Computed values

* first saddle point on the aqueous pathway for Si-Si bond cleavage in SiH(SiH3)2-SiH3 (Si cluster model) by OH⁻, no further explicit waters, etchant at 1 mol/L, associative path; at this point: Si-O forms: ωB97M-V/SMD//B3LYP-D4 Wiberg bond index (WBI) for the Si-Si bond to the departing group 1, IAO charge on the central Si atom 0.06 e, intrinsic atomic orbital (IAO) charge of the departing silicon 0.42 e, Wiberg index for the partially formed Si-O bond 0.04
* second transition state in the aqueous oxidation of the Si-Si bond of Si(OH)F-Si on an edge of a ten-atom cage cut from silicon and capped with H, as on a (100) face (a cluster model of silicon) by H2O2 with NH3, 3 further explicit waters, etchant at 1 mol/L, its parts already together, multistep oxidation; at this point: Si-O forms, Si-Si breaks, O-O breaks and H transfer: ωB97M-V/SMD//B3LYP-D4 Wiberg bond index (WBI) for the Si-Si bond to the departing group 0.64, IAO charge on the central Si atom 1.30 e, intrinsic atomic orbital (IAO) charge of the departing silicon -0.05 e
* transition state in the aqueous oxidation of the Si-Si bond of SiH2(SiH3)-SiH3 (a cluster model of silicon) by H2O2 with H3O⁺, 3 further explicit waters, etchant at 1 mol/L, its parts already together, one-step oxidation; at this point: 2 Si-O bonds form, Si-Si breaks, O-O breaks and 2 H transfers: ωB97M-V/SMD//B3LYP-D4 Wiberg bond index (WBI) for the Si-Si bond to the departing group 0.82, IAO charge on the central Si atom 0.17 e, Wiberg index for the partially formed Si-O bond 0.12
* transition state in the aqueous cleavage of the Si-Si bond of SiH2-SiH2 in the ring SiH2(SiH2)4 (a cluster model of amorphous silicon) by HF, 3 further explicit waters, etchant at 1 mol/L, direct path with no adduct; at this point: Si-F forms, Si-Si breaks and 4 H transfers: ωB97M-V/SMD//B3LYP-D4 Wiberg bond index (WBI) for the Si-Si bond to the departing group 0.17, IAO charge on the central Si atom 0.82 e, intrinsic atomic orbital (IAO) charge of the departing silicon -0.27 e, Wiberg index for the partially formed Si-F bond 0.53
* third transition state in the aqueous oxidation of the Si-Si bond of Si(OH)F-Si on an edge of a ten-atom cage cut from silicon and capped with H, as on a (100) face (a cluster model of silicon) by peracetic acid with HF, 3 further explicit waters, etchant at 1 mol/L, its parts already together, multistep oxidation; at this point: Si-O forms, Si-Si breaks, O-O breaks and 4 H transfers: ωB97M-V/SMD//B3LYP-D4 Wiberg bond index (WBI) for the Si-Si bond to the departing group 0.70, IAO charge on the central Si atom 1.22 e, intrinsic atomic orbital (IAO) charge of the departing silicon 0.02 e
* second transition state in the aqueous oxidation of the Si-Si bond of SiF3-SiF3 (a cluster model of silicon) by H2O2, microsolvated by 3 additional H2O, c(etchant) = 1 mol/L, oxidation in multiple steps: ωB97M-V/SMD//B3LYP-D4 Wiberg bond index (WBI) for the Si-Si bond to the departing group 0.84, IAO charge on the central Si atom 1.61 e, intrinsic atomic orbital (IAO) charge of the departing silicon 1.61 e
* first transition state in the aqueous cleavage of the Si-Si bond of SiF-Si at a corner of a ten-atom cage cut from silicon and capped with H, as on a (111) face (a cluster model of silicon) by acid hydrolysis with H3O⁺, 3 further explicit waters, etchant at 1 mol/L, associative path; at this point: Si-O forms and H transfer: ωB97M-V/SMD//B3LYP-D4 Wiberg bond index (WBI) for the Si-Si bond to the departing group 0.87, IAO charge on the central Si atom 0.68 e, intrinsic atomic orbital (IAO) charge of the departing silicon 0.10 e, Wiberg index for the partially formed Si-O bond 0.42
* the first transition state in the aqueous oxidation of the Si-Si bond of SiH(NH2)2-SiH3 (a cluster model of silicon-rich nitride) by HO2⁻, 3 further explicit waters, etchant at 1 mol/L, multistep oxidation; at this point: Si-O forms: ωB97M-V/SMD//B3LYP-D4 Wiberg bond index (WBI) for the Si-Si bond to the departing group 0.95, IAO charge on the central Si atom 1.08 e, intrinsic atomic orbital (IAO) charge of the departing silicon 0.33 e, Wiberg index for the partially formed Si-O bond 0.10